DFT results

Hf2Mn (P-3m1) was studied in r²SCAN+SOC, where its magnetocrystalline anisotropy coefficient equals 0.18 MJ/m³ and its MAE equals 0.066 meV per magnetic atom.
La$_2$CoGa$_{10}$ (#139) was studied in r²SCAN, where its unscreened free-carrier plasma energy ħω_p equals 3.59 eV, its minimum Drude plasma frequency over polarization directions equals 2.58 eV, its lowest plasmon energy equals 14.05 eV, its −ε$_1$/ε$_2$ at 633 nm equals 0.22, its opaque-surface solar absorptance α$_{sol}$ equals 38 % and its visible light transmittance of a 10 nm film equals 16 %.
Within r²SCAN, ordered Hf$_{0.5}$Ti$_{0.5}$Al (#123) (remark: metallic, and in good metals electrons carry most of the heat) is found to have an electronic thermal conductivity κ$_e$ at 300 K estimated using the Wiedemann-Franz law of 40 W/m·K, a bulk modulus divided by modulus of rigidity of 1.56, a P-wave velocity V$_P$ of 5.62 km/s, a transverse acoustic velocity of 3.30 km/s, a v$_m$ of 3.66 km/s, a θ$_D$ of 421 K and a κ$_L$,min of 1.0 W/m·K.
Within r²SCAN, LaMgCuSn2 (I-4m2) is found to have a ⟨q$_{Bader}$⟩(La) of 1.46 e, a ⟨q$_{Bader}$⟩(Mg) of 1.53 e, a ⟨q$_{Bader}$⟩(Cu) of -0.37 e and a ⟨q$_{Bader}$⟩(Sn) of -1.30 e.
Within r²SCAN, La$_2$Pd$_4$InGe$_3$ (#115) is found to have a 5s orbital population per In atom (occupied states) of 1.1, a DOS-weighted average of E − E$_F$ over occupied In 5s states of -5.81 eV, a 5p orbital population per In atom (occupied states) of 2.0, a DOS-weighted average of E − E$_F$ over occupied In 5p states of -3.06 eV, a 4s orbital population per Ge atom (occupied states) of 1.4 and a DOS-weighted average of E − E$_F$ over occupied Ge 4s states of -8.83 eV.
Na$_3$Y$_3$NpTe$_8$ (#166) was studied in r²SCAN+rVV10, where its V/N equals 33 Å^3/atom.
Within r²SCAN+U, Pb$_2$MgFeO$_6$ (#146) is found to have a first-neighbor distance r(Fe–O) of 1.97 Å, a first-neighbor distance r(Mg–O) of 2.07 Å and a first-neighbor distance r(Pb–O) of 2.15 Å.
Rb2AcNpO6 (Fm-3m) was studied in r²SCAN, where its E_above_hull equals 14 meV atom⁻¹, its atomization energy per atom equals 5.45 eV/atom, its density ρ equals 6.69 g cm⁻³ and its heat of formation with spin-orbit effects included equals -2.848 eV/atom.